Calculated properties

compound & symmetry & case & functional & remark & result \\
\hline
wurtzite GaN & P63mc & Al on Ga's site next to Mn on Ga's site, charge 0, spin 2, about Cs symmetry, nucleus: Ga with 4 N at 1.92 to 1.95 Å, 3.22 Å from the atom with the most spin, mean of 2 alike & hybrid DFT (HSE06) & the isotropic part lacks core polarization & ⁶⁹Ga principal hyperfine coupling constant (smallest in magnitude) 12.7 MHz; ⁶⁹Ga A-tensor eigenvalue of intermediate magnitude 13.6 MHz; principal value of A(⁶⁹Ga) with the greatest magnitude 16.0 MHz \\
W substituting for Si at the coincidence interface of Si-terminated CoSi2(111) with N-terminated WC-type TaN(0001) & - & most stable site, one solute atom per 0.86 nm², matched at 7:12 surface cells, rotated by 10.9°, TaN strained by -2.2% and -2.2% & DFT (r2SCAN) & an idealized interface, with no sites tried inside the TaN; a lower structure may exist; the clean interface may be only metastable & distance from the W solute to the nearest N atom 1.88 Å; distance from the W solute to the nearest Co atom 2.40 Å; W solute charge from Bader analysis 1.67 e; magnetic moment of the W solute (Hirshfeld) 0.00 Bohr magnetons; volume of the Voronoi polyhedron around the W solute 10.7 Å^3 \\
amorphous SiO$_{2}$ with a surface OH density of 4.1 nm⁻² & - & band of the twist of CH2 bonded to C and N (mixed with the rock of CH3 bonded to C; the lower in wavenumber of 2 such; one mode per cell) at the reacting site before the step O-H* + (O)2Hf(NEtMe)2* → (O)3Hf(NEtMe)* + HNEtMe (earlier: Hf(NEtMe)4 binds at O-H and loses NEtMe as HNEtMe, then the grafted group loses NEtMe as HNEtMe to another O-H), lateral cell size 1.5 nm² & rev-vdW-DF2 & such values missed their lab check in r2SCAN+rVV10; one small patch, and a learned potential made the glass & harmonic wavenumber 1250 cm⁻¹ \\
amorphous phase of In-Ga-Zn-O with 2:3:1 cation stoichiometry & - & O atom (bonded to 1 In, 2 Ga and 1 Zn; 3.85 Å from the defect) at interstitial H (charge +1; as a hydroxyl; nearest metals Ga at 2.4 Å, Ga at 2.6 Å, In at 2.7 Å, Ga at 2.8 Å and Ga at 3.0 Å) & DFT (r2SCAN) & such values missed their lab check; a learned potential made the glass; the sign means little, as η is near 1 & NQCC C_Q for ¹⁷O 2.23 MHz; quadrupolar asymmetry parameter η$_{Q}$ 0.98 \\